Simulation summary

In2Ga2As3Sb [Cm], (010) surface, 8.5 Å film
functional: DFT (PBEsol)
γ_surf: 0.51 J/m2

wurtzite zinc selenide (10-10), 13.8 Å film
functional: DFT (PBEsol)
γ_surf: 0.37 J/m2
measured: ZnSe (F-43m): surface energy = 0.6 J/m² ((110) face, fracture energy, fracture experiments)

half-Heusler TiFeSb (1 1 0), 6.2 Å film
functional: MACE-MPA-0 (machine-learned potential)
γ_surf: 1.46 J/m2

rhombohedral cobalt aluminide (11-20) [#166], 9.4 Å film
functional: vdW-DF-cx
remark: doubtful: it includes the strain energy of another functional's geometry
γ_surf: 2.22 J/m2

orthorhombic TiPtSi2 (1 0 0) [#31], 3.6 Å film
functional: PET-MAD-S 1.6 (machine-learned potential)
γ_surf: 1.41 J/m2

B1 barium sulfide (1 1 0), 6.8 Å film
functional: DFT (PBEsol)
γ_surf: 0.79 J/m2

rhombohedral lithium niobate (11-20) [#161], 10.3 Å film
functional: DFT (PBE)
remark: doubtful: it includes the strain energy of another functional's geometry
γ_surf: 1.01 J/m2

orthorhombic TiNiSi (0 1 0), 7.3 Å film
functional: SevenNet-0 (machine-learned potential)
γ_surf: 1.87 J/m2

pyrite-type palladium diarsenide (0 0 1), 11.9 Å film
functional: PET-OMat-S (machine-learned potential)
γ_surf: 0.68 J/m2

Mn2B [I4/mcm], (101) surface, 4.8 Å film
functional: DFT (PBE)
remark: doubtful
γ_surf: 3.51 J/m2

α-cristobalite-like carbon dioxide (1 0 0), 6.0 Å film
functional: MACE-MPA-0 (machine-learned potential)
γ_surf: -0.71 J/m2

trigonal Ti2VCN2 (11-20) [#156], 7.4 Å film
functional: DFT (PBEsol)
γ_surf: 3.09 J/m2

fcc cobalt (1 1 1), 4.0 Å film
functional: MACE-MPA-0 (machine-learned potential)
γ_surf: 2.21 J/m2
measured: Co (Fm-3m): mean surface energy = 1.95 J/m² (solid at melting point)

rhombohedral indium sulfide (10-11) [#167], 11.0 Å film
functional: PBE+D3
remark: doubtful: it includes the strain energy of another functional's geometry
γ_surf: 0.46 J/m2

t-tellurium (10-11), 8.4 Å film
functional: DFT (r2SCAN)
remark: doubtful: it includes the strain energy of another functional's geometry
γ_surf: 0.44 J/m2

wurtzite aluminum arsenide (11-20) [#186], 10.0 Å film
functional: DFT (PBEsol)
γ_surf: 0.74 J/m2

TlAlSSe [R3m], (11-20) surface, 7.3 Å film
functional: DFT (PBEsol)
γ_surf: 0.22 J/m2

orthorhombic HfTiSi2 (0 1 0) [#26], 10.3 Å film
functional: PET-OMAD-S (machine-learned potential)
γ_surf: 2.40 J/m2

hexagonal tantalum nitride (10-10) [#194], 12.5 Å film
functional: SevenNet-0 (machine-learned potential)
γ_surf: 1.43 J/m2

hexagonal lanthanum oxide (0001), 12.4 Å film
functional: DFT (PBE)
γ_surf: 0.64 J/m2

cubic AuBe (0 0 1) [#198], 11.6 Å film
functional: PET-OMAD-S (machine-learned potential)
γ_surf: 1.32 J/m2

tetragonal Ta2W2TiC5 (1 1 0) [#139], 8.8 Å film
functional: DFT (r2SCAN)
remark: doubtful: it includes the strain energy of another functional's geometry
γ_surf: 1.41 J/m2

YAlN2 [R-3m], (11-20) surface, 4.8 Å film
functional: DFT (PBEsol)
γ_surf: 2.33 J/m2

monoclinic BaThTe4 (1 1 0) [#12], 5.7 Å film
functional: DFT (r2SCAN)
γ_surf: 0.42 J/m2

orthorhombic BaAg2TiS4 (0 1 0) [#23], 10.5 Å film
functional: PET-OMat-S (machine-learned potential)
γ_surf: 0.17 J/m2

beta-Si3N4 [P63/m], (0001) surface, 7.3 Å film
functional: DFT (PBE)
γ_surf: 2.68 J/m2
measured: Si3N4 (phase not stated): mean surface energy = 1.8 J/m² (clean powder)

orthorhombic Ga3Al2PSb4 (1 0 0) [#44], 4.2 Å film
functional: DFT (PBEsol)
γ_surf: 0.53 J/m2

trigonal CoZnOS (11-20) [#156], 6.9 Å film
functional: DFT-LDA
remark: doubtful: it includes the strain energy of another functional's geometry
γ_surf: 0.33 J/m2

monoclinic RuCoNi (0 1 0) [#11], 6.4 Å film
functional: DFT (PBEsol)
γ_surf: 2.92 J/m2

LiGaGe [P63mc], (11-20) surface, 8.4 Å film
functional: SCAN
remark: doubtful: it includes the strain energy of another functional's geometry
γ_surf: 0.77 J/m2

trigonal Ni2In3 (0001) [#164], 10.6 Å film
functional: DFT (PBEsol)
γ_surf: 1.21 J/m2

trigonal Sn3SeTe2 (10-10) [#164], 3.8 Å film
functional: DFT (r2SCAN)
remark: doubtful: it includes the strain energy of another functional's geometry
γ_surf: 0.46 J/m2